InP, substitutional iridium on the indium site, spin-polarized, total moment 0 μB at charge state +2 and 1 μB at charge state +1; r²SCAN (remark: such values missed their lab check); full width at half maximum of the emission band at 0 K for electron capture at charge +2: 0.13 eV
zinc-blende GaAs (space group F-43m), vanadium (V, which isn't a vacancy) on Ga's site, net spin 2 μB at charge 0 and 3 μB at charge -1; r²SCAN (remark: one charge would lose its carrier to a band; such values missed their lab check); PL band width W(0 K) for hole capture by the -1 state: 0.11 eV